With DFT-r2SCAN, we obtain for intermetallic Mn$_{2}$Ga$_{5}$ (No. 127) (at a temperature of 600 K) a median mean free path of heat-carrying phonons of 3.8 nm, a median heat-carrier speed of 2.0 km s⁻¹ and a median lifetime of the phonons responsible for heat conduction of 1.8 ps. With r2SCAN and PBEsol+U, we obtain for Heusler Fe$_{2}$CrSi an ε(0) of 57.4.